Calculated properties

MoS$_2$, isolated sheet
functional: GGA-PBE
length of lattice vector a: 3.182 Å
vertical height h between the lowest and highest atoms: 3.126 Å

TaMoS4 (Pm), sheet, 2 layers
functional: LDA
average DOS within approximately ±0.2 eV of the Fermi level: 0.450 states/eV per atom

rhombohedral ordered Cs$_{0.5}$Na$_{0.5}$F (R$\bar{3}$m), (11$\bar{2}$0) facet, 9.5 Å thick film
functional: GGA-PBE
electron affinity χ: 0.96 eV

orthorhombic ordered Ge$_{0.375}$Si$_{0.625}$ (Amm2), neutral Si-site vacancy (VSi) (next to 4 Ge), 32-atom host supercell, Ge-rich regime
functional: optB88-vdW
remark: doubtful: it includes the strain energy of another functional's geometry
formation energy E$_f$: 2.08 eV

rhombohedral Sb$_2$S$_3$ (R$\bar{3}$m), isolated sheet, 3-layer
functional: optB88-vdW
ionization potential (IP): 6.08 eV

rhombohedral ordered GaP$_{0.6}$As$_{0.4}$ (R3m), (11$\bar{2}$0) facet, 5.9 Å thick film
functional: r²SCAN
ionization potential (IP): 5.49 eV

Nb$_3$SnSe$_6$S$_2$, isolated sheet
functional: GGA-PBEsol
calculated band gap: 0.00 eV

cubic Ba$_2$ZrSnO$_6$ (Fm$\bar{3}$m)
functional: GGA-PBEsol
average ε$_∞$: 4.659
directionally averaged long-wavelength refractive index: 2.159
n$_e$ − n$_o$: 0.000

ZrHf3O8 (Pmm2)
functional: LDA
mean atomic volume: 20.2 Å³ per atom

trigonal In$_5$AlN$_6$ (P3m1), C dopant on a N site (CN) (site 1 of 6), 1 in every 18 substituted
functional: RPBE
remark: doubtful
cell spin magnetic moment: 0.141 μB
maximum site-projected spin moment: 0.031 μB

triclinic ordered InP$_{0.5}$As$_{0.5}$ (P1), neutral In-site vacancy (VIn) (site 3 of 6), supercell size: 24 atoms, reference: pure elements
functional: PET-MAD-S 1.6 (machine-learned potential)
formation energy E$_f$: 4.03 eV

TiNbSi2 (Immm), under +0.5% of biaxial strain in the (001) plane (on the ordered crystal's own axes)
functional: GGA-PBEsol
length of lattice vector a: 3.554 Å
unit cell dimension b: 4.497 Å
cell length c: 7.467 Å

cubic ordered Cs$_{0.75}$Rb$_{0.25}$F (Pm$\bar{3}$m), neutral F-site vacancy (VF) (next to 6 Cs), periodic cell with 32 atoms
functional: r²SCAN
mean outward NN displacement Δr around the defect: 0.081 Å
largest displacement of a host atom: 0.081 Å

BaPbTi2O6 (R3m)
functional: HSE06
remark: doubtful: it includes the strain energy of another functional's geometry
energy relative to the composition-weighted average of BaTiO$_3$ and PbTiO$_3$ in their R3m forms: 1.848 meV/atom

monoclinic Sc$_4$O$_3$Se$_2$S (C2)
functional: GGA-PBE
mean atomic volume: 17.0 Å³ per atom

hieratite (K$_2$SiF$_6$), (110) facet, 11.4 Å thick film
functional: GGA-PBEsol
electron affinity χ: 1.35 eV